rVV10 predicts that a nanosheet of Sb<sub>6</sub>SSe<sub>4</sub>Te<sub>4</sub> [No. 8] (2 layers) (remark: doubtful) has an ionization energy of 5.44 eV.